Calculated properties

r²SCAN+rVV10 run on Si27C18O45H54 model of organosilicate glass (SiCOH) with a methyl-to-silicon ratio of 2:3, reaction Si-O + H2 → Si-H + H-O of one molecule with one Si-O bond, reaction product for one scissile bond of 1.63 Å, chosen for a low-energy TS, Si under attack linked to 3 O and 1 C, leaving-group O linked to 2 Si at 134° to that bond (remark: the glass is a bond-switching model) finished: distance from the attacked Si to the leaving O = 3.17 Å, distance from the attacked Si to the molecule's attacking H = 1.47 Å, distance from the molecule's attacking H to the transferred H = 2.95 Å, distance from the leaving O to the transferred H = 0.97 Å
r²SCAN+rVV10 run on Zn2SiO4 in non-crystalline form, reaction Si-O + HF → Si-F + H-O of one molecule with one Si-O bond, at one 1.65 Å bond picked as typical, with the attacked Si bonded to 4 O, and the leaving O to 1 Si and 2 Zn at angles of 117° and 134° to the bond, with the molecule beside it, before it reacts (remark: a learned potential made the glass) finished: distance from the attacked Si to the leaving O = 1.65 Å, distance from the attacked Si to the molecule's F = 5.15 Å, distance from the molecule's F to the transferred H = 1.05 Å, distance from the leaving O to the transferred H = 3.69 Å
r²SCAN+rVV10 run on SiO2 in non-crystalline form, reaction Si-O + HBr → Si-Br + H-O of one molecule with one Si-O bond, in the transition-state structure for one 1.64 Å bond of the attacked SiO4 unit, selected for a low-energy TS, the leaving O bridging 2 Si at an angle of 128° (remark: a learned potential made the glass) finished: distance from the attacked Si to the leaving O = 1.86 Å, distance from the attacked Si to the molecule's Br = 2.66 Å, distance from the molecule's Br to the transferred H = 1.98 Å, distance from the leaving O to the transferred H = 1.02 Å
r²SCAN+rVV10 run on organosilicate glass (SiCOH) with one methyl group to three Si (modelled as Si30C10O55H30), reaction Si-O + HCl → Si-Cl + H-O of one molecule with one Si-O bond, at one 1.62 Å bond picked as typical, with the attacked Si bonded to 4 O, and the leaving O to 2 Si at an angle of 132° to the bond, in the product (remark: the glass is a bond-switching model) finished: distance from the attacked Si to the leaving O = 3.47 Å, distance from the attacked Si to the molecule's Cl = 2.04 Å, distance from the molecule's Cl to the transferred H = 3.68 Å, distance from the leaving O to the transferred H = 0.96 Å
r²SCAN+rVV10 run on methylated silica glass (SiCOH) with equal numbers of methyl groups and Si atoms (simulation cell Si22C22O33H66), reaction Si-O + HBr → Si-Br + H-O of one molecule with one Si-O bond, at one 1.65 Å bond picked for a low product, with the attacked Si bonded to 3 O and 1 C, and the leaving O to 2 Si at an angle of 128° to the bond, at the transition state (remark: the glass is a bond-switching model) finished: distance from the attacked Si to the leaving O = 2.21 Å, distance from the attacked Si to the molecule's Br = 2.49 Å, distance from the molecule's Br to the transferred H = 2.14 Å, distance from the leaving O to the transferred H = 0.99 Å
r²SCAN+rVV10 run on glassy phosphosilicate network of composition Si32P4O74 with 0.125 P atoms per Si, reaction Si-O + H2 → Si-H + H-O of one molecule with one Si-O bond, one site picked for a low TS, d(Si–O) = 1.63 Å, CN(attacked Si) = 4 O, CN(leaving O) = 2 Si, θ(Si–O–Si) = 127°, pre-reactive complex (remark: the glass is a bond-switching model) finished: distance from the attacked Si to the leaving O = 1.63 Å, distance from the attacked Si to the molecule's attacking H = 3.70 Å, distance from the molecule's attacking H to the transferred H = 0.75 Å, distance from the leaving O to the transferred H = 2.95 Å
r²SCAN+rVV10 run on borosilicate glass with an atomic ratio B:Si = 4:15 (modeled as Si30B8O72), reaction Si-O + H2O → Si-OH + H-O of one molecule with one Si-O bond, with the unreacted molecule near a typical 1.63 Å bond between the Si to be attacked (4 O neighbors) and the leaving O (2 Si neighbors, bond angle 124°) (remark: the glass is a bond-switching model) finished: distance from the attacked Si to the leaving O = 1.63 Å, distance from the attacked Si to the molecule's O = 4.68 Å, distance from the molecule's O to the transferred H = 0.97 Å, distance from the leaving O to the transferred H = 4.63 Å
r²SCAN+rVV10 run on amorphous Si2N2O, reaction Si-O + HCl → Si-Cl + H-O of one molecule with one Si-O bond, at one 1.63 Å bond picked for a low transition state and for a low product, with the attacked Si bonded to 3 O and 1 N, and the leaving O to 2 Si at an angle of 120° to the bond, in the product (remark: a learned potential made the glass; the attacked bond doesn't fully break) finished: distance from the attacked Si to the leaving O = 1.88 Å, distance from the attacked Si to the molecule's Cl = 2.12 Å, distance from the molecule's Cl to the transferred H = 2.63 Å, distance from the leaving O to the transferred H = 1.00 Å
r²SCAN+rVV10 run on amorphous organosilicate dielectric (SiCOH) with a CH2 bridge fraction of 0.25 (model composition Si32C16O48H32), reaction Si-O + HCl → Si-Cl + H-O of one molecule with one Si-O bond, product state for one representative 1.63 Å bond, attacked Si coordinated to 3 O and 1 C, leaving O coordinated to 2 Si at 140° to that bond (remark: the glass is a bond-switching model; the attacked bond doesn't fully break) finished: distance from the attacked Si to the leaving O = 1.84 Å, distance from the attacked Si to the molecule's Cl = 2.26 Å, distance from the molecule's Cl to the transferred H = 3.61 Å, distance from the leaving O to the transferred H = 0.98 Å
r²SCAN+rVV10 run on F-doped silicon oxide (SiOF) with 7 at.% F (amorphous Si36F8O68 model), reaction Si-O + NH3 → Si-NH2 + H-O of one molecule with one Si-O bond, at one 1.61 Å bond picked for a low transition state, with the attacked Si bonded to 1 F and 3 O, and the leaving O to 2 Si at an angle of 135° to the bond, with the molecule beside it, before it reacts (remark: the glass is a bond-switching model; other bonds change too) finished: distance from the attacked Si to the leaving O = 1.62 Å, distance from the attacked Si to the molecule's N = 4.36 Å, distance from the molecule's N to the transferred H = 1.02 Å, distance from the leaving O to the transferred H = 3.27 Å
r²SCAN+rVV10 run on amorphous SiO2 with one OH group per six Si atoms (Si36O75H6 model), reaction Si-OH + NH3 → Si-NH2 + H2O of one molecule with one Si-OH bond, at one 1.62 Å bond picked for a low product, with the attacked Si bonded to 4 O, and the leaving O to 1 H and 1 Si at an angle of 114° to the bond, with the molecule beside it, before it reacts (remark: the glass is a bond-switching model; other bonds change too) finished: distance from the attacked Si to the leaving O = 1.62 Å, distance from the attacked Si to the molecule's N = 3.81 Å, distance from the molecule's N to the transferred H = 1.02 Å, distance from the leaving O to the transferred H = 2.29 Å
r²SCAN+rVV10 run on Al2SiO5 in non-crystalline form, reaction Si-O + NH3 → Si-NH2 + H-O of one molecule with one Si-O bond, at one 1.6 Å bond picked for a low product, with the attacked Si bonded to 4 O, and the leaving O to 1 Si and 1 Al at an angle of 156° to the bond, with the molecule beside it, before it reacts (remark: a learned potential made the glass; other bonds change too) finished: distance from the attacked Si to the leaving O = 1.60 Å, distance from the attacked Si to the molecule's N = 4.78 Å, distance from the molecule's N to the transferred H = 1.02 Å, distance from the leaving O to the transferred H = 3.71 Å
r²SCAN+rVV10 run on amorphous SiOₓ with x = 1.5 (modelled as Si44O66), reaction Si-O + H2O → Si-OH + H-O of one molecule with one Si-O bond, at one 1.64 Å bond picked as typical, with the attacked Si bonded to 4 O, and the leaving O to 2 Si at an angle of 124° to the bond, with the molecule beside it, before it reacts (remark: the glass is a bond-switching model) finished: distance from the attacked Si to the leaving O = 1.64 Å, distance from the attacked Si to the molecule's O = 4.45 Å, distance from the molecule's O to the transferred H = 0.97 Å, distance from the leaving O to the transferred H = 5.40 Å
r²SCAN+rVV10 run on HfSiO4 in non-crystalline form, reaction Si-O + H2O → Si-OH + H-O of one molecule with one Si-O bond, at one 1.65 Å bond picked for a low transition state, with the attacked Si bonded to 4 O, and the leaving O to 1 Si and 2 Hf at angles of 102° and 127° to the bond, in the product (remark: a learned potential made the glass; other bonds change too; the attacked bond doesn't fully break) finished: distance from the attacked Si to the leaving O = 1.86 Å, distance from the attacked Si to the molecule's O = 1.77 Å, distance from the molecule's O to the transferred H = 2.45 Å, distance from the leaving O to the transferred H = 0.99 Å
r²SCAN+rVV10 run on borophosphosilicate glass (Si28B6P4O75, B:P:Si = 3:2:14), reaction Si-O + HF → Si-F + H-O of one molecule with one Si-O bond, one site picked for a low TS, d(Si–O) = 1.6 Å, CN(attacked Si) = 4 O, CN(leaving O) = 2 Si, θ(Si–O–Si) = 138°, pre-reactive complex (remark: the glass is a bond-switching model) finished: distance from the attacked Si to the leaving O = 1.60 Å, distance from the attacked Si to the molecule's F = 3.19 Å, distance from the molecule's F to the transferred H = 0.98 Å, distance from the leaving O to the transferred H = 2.31 Å
r²SCAN+rVV10 run on Y2Si2O7 in non-crystalline form, reaction Si-O + H2O → Si-OH + H-O of one molecule with one Si-O bond, at one 1.62 Å bond picked as typical, with the attacked Si bonded to 4 O, and the leaving O to 1 Si and 2 Y at angles of 96° and 122° to the bond, in the product (remark: a learned potential made the glass; other bonds change too; the molecule splits at another bond first; the attacked bond doesn't fully break) finished: distance from the attacked Si to the leaving O = 1.79 Å, distance from the attacked Si to the molecule's O = 1.83 Å, distance from the molecule's O to the transferred H = 3.13 Å, distance from the leaving O to the transferred H = 0.99 Å